DFT results

| formula | case | functional | remark | infrared intensity (per cell, field normal to the surface) [km/mol] |
|---|---|---|---|---|
| alpha-cristobalite SiO₂ (101) surface carrying 4.9 × 10¹⁴ single silanols/cm² | band of the O-H stretch of weakly hydrogen-bonded OH bonded to Si (the higher in wavenumber of 2 such; one mode per cell) at the reacting site after the step O-SiMe3* + ZnEt2 → O-ZnEt* + SiMe3Et (earlier: SiMe3(NMe2) binds at O-H and loses NMe2 as HNMe2), lateral cell size 1.6 nm² | DFT-PBEsol | not checked against measurements; the product may have lower forms | 120 |